F_O substitutional defect in the TiN(001)/m-HfO$_{2}$(010)/TiN(001) heterostructure with 7.5 O/nm² in excess, interface #1, 4.5 Å from the electrode's outermost atomic layer, in the monoclinic phase of HfO$_{2}$, CN = 3 (Hf), 9.4×10¹³/cm² | r2SCAN meta-GGA (remark: one site in one model) | number of electrons transferred from the defect to the electrode (Bader): 0.37 | Bader charge of the F atom: -0.81 e | nearest-neighbor distance of the F atom, to Hf: 2.200 Å